r²SCAN predicts that SrCuF6 in R-3m has a ⟨V$_{Bader}$⟩(Sr) of 15.9 Å^3, a ⟨V$_{Bader}$⟩(Cu) of 6.4 Å^3 and a ⟨V$_{Bader}$⟩(F) of 12.6 Å^3. r²SCAN predicts that monoclinic Li$_{2}$Pb$_{3}$PuS$_{6}$ in C2/m has an electron effective mass of 13.00 m_e. r²SCAN gives monoclinic Mg$_{6}$Zn$_{5}$ in C2/m a formation energy from the elements of -0.05 eV per atom. r²SCAN gives tetragonal Mg$_{4}$Rh$_{3}$Zn in I4/mmm a distance between the nearest magnesium and rhodium atoms of 2.65 Å and a distance between the nearest magnesium and zinc atoms of 2.73 Å. r²SCAN predicts that monoclinic Ca$_{3}$Ga$_{3}$Si in C2/m has a ⟨V$_{Bader}$⟩(Ca) of 15.4 Å^3, a ⟨V$_{Bader}$⟩(Ga) of 30.7 Å^3 and a ⟨V$_{Bader}$⟩(Si) of 26.4 Å^3. r²SCAN gives rhombohedral AgCl$_{3}$ in R$\bar{3}$m a r²SCAN energy gap without spin-orbit interaction of 0.77 eV. r²SCAN predicts that BaSi2O2N2 in Pbcn has a N 2p electron count per atom (filled states) of 4.6 and a centroid of the occupied N 2p PDOS (E$_{VBM}$ = 0) of -3.39 eV. r²SCAN gives monoclinic Cr$_{3}$Te$_{2}$S$_{2}$ in C2/m a Te magnetic moment of -0.17 μB and a S magnetic moment of -0.11 μB.